DFT results

Formula; System; Functional; Remark; Result
clean InN(10-10) surface; reaction InCH3(g) → InCH3* (adsorption of a growth species), surface supercell of 1.61 nm²; HSE06-D3(BJ)//r2SCAN+rVV10; not checked against measurements; ΔE_ads (negative when energetically favorable) -2.67 eV
one Ne guest atom on free-standing monolayer 1H-MoSe₂ in which one Se of the top face is swapped for O; -; r2SCAN+rVV10; r2SCAN+rVV10 missed its lab check on the few such cases measured; physisorption adsorption energy at the upper-surface minimum, negative if favorable -0.085 eV
surface-bound O atom on a slab of RuAl(110) with Al and Ru in the top layer; O areal density 1.3 nm⁻², minimum-energy site; rev-vdW-DF2; this method missed its lab check on pure metals; ΔE_ads for H₂O(g) + * → O* + H₂(g) (negative if exothermic) -0.83 eV
one O₂ molecule on free-standing monolayer h-BN with a four-atom pore (one N and its three nearest neighbours) whose 6 edge atoms are each terminated by one H; -; HSE06-D3(BJ) on r2SCAN+rVV10 geometries; r2SCAN+rVV10 missed its lab check on the few such cases measured; E_ads (physisorption, negative = bound) -0.111 eV
B(ads) on the Si-terminated (10-12) face of NbSi₂; B areal density 1.0 nm⁻², minimum-energy site; r2SCAN+rVV10 on rescaled rev-vdW-DF2 geometries; the same calculation in rev-vdW-DF2 missed its lab check on pure metals; adsorption energy of B relative to gas-phase BH₃ − 3/2 H₂ (negative = exothermic) -1.16 eV
atomic B on the ferromagnetic Ni(100) surface; 1.8 B atoms/nm², most stable site; BEEF-vdW on rescaled rev-vdW-DF2 geometries; the same calculation in rev-vdW-DF2 missed its lab check on pure metals; adsorption energy of B relative to gas-phase BH₃ − 3/2 H₂ (negative = exothermic) -1.45 eV
clean c(4×4)α-reconstructed GaAs(001) surface; reaction GaCl(g) → GaCl* (adsorption of a growth species), surface supercell of 1.28 nm²; r2SCAN+rVV10; "not checked against measurements; a bond of the slab itself opens"; ΔE_ads (negative when energetically favorable) -1.32 eV
one Ne atom on free-standing graphene with a four-atom hole (one C and its three neighbours); -; rev-vdW-DF2 on r2SCAN+rVV10 geometries; r2SCAN+rVV10 missed its lab check on the few such cases measured; E_ads (physisorption, negative = bound) -0.036 eV
S(ads) on the Rh (110) facet; S areal density 1.6 nm⁻², minimum-energy site; r2SCAN+rVV10 on rescaled rev-vdW-DF2 geometries; the same calculation in rev-vdW-DF2 missed its lab check on pure metals; ΔE_ads for H₂S(g) + * → S* + H₂(g) (negative if exothermic) -2.55 eV
atomic B on the stepped Ru(10-15) surface; B areal density 1.0 nm⁻², minimum-energy site; BEEF-vdW on rescaled rev-vdW-DF2 geometries; the same calculation in rev-vdW-DF2 missed its lab check on pure metals; adsorption energy of B relative to gas-phase BH₃ − 3/2 H₂ (negative = exothermic) -1.59 eV
adsorbate-free AlAs(001)-c(4×4)β; reaction InCH3(g) → InCH3* (adsorption of a growth species), simulation cell of area 1.28 nm²; RPBE//r2SCAN+rVV10; "not checked against measurements; a bond of the slab itself opens"; ΔE_ads, negative for binding -0.96 eV
atomic F on the Co/Si-terminated CoSi2(110) surface; 1.2 F atoms/nm², most stable site; BEEF-vdW on rescaled rev-vdW-DF2 geometries; the same calculation in rev-vdW-DF2 missed its lab check on pure metals; F adsorption energy, reference gaseous HF minus one-half H₂, negative = exothermic -1.20 eV
one H2 molecule on free-standing monolayer 1H-MoSe2 with O in place of one Se of the upper face; -; r2SCAN+rVV10; r2SCAN+rVV10 missed its lab check on the few such cases measured; physisorption adsorption energy at the upper-surface minimum, negative if favorable -0.087 eV
clean InP(110) surface; reaction Sb2(g) → Sb2* (adsorption of a growth species), surface supercell of 1.47 nm²; r2SCAN+rVV10; not checked against measurements; ΔE_ads (negative when energetically favorable) -1.88 eV
clean AlSb(110) surface; reaction As2(g) → As2* (adsorption of a growth species), surface supercell of 1.61 nm²; HSE06-D3(BJ)//r2SCAN+rVV10; not checked against measurements; ΔE_ads (negative when energetically favorable) -2.06 eV
clean InAs(001)-β2(2×4); reaction As2(g) → As2* (adsorption of a growth species), 2.96 nm² cell; HSE06-D3(BJ)//r2SCAN+rVV10; not checked against measurements; ΔE_ads (negative when energetically favorable) -1.62 eV
atomic P on the Al-terminated Al3Ti(110) surface; 1.4 P atoms/nm², most stable site; RPBE on rescaled rev-vdW-DF2 geometries; the same calculation in rev-vdW-DF2 missed its lab check on pure metals; adsorption energy of P relative to gas-phase PH₃ − 3/2 H₂ (negative = exothermic) -0.69 eV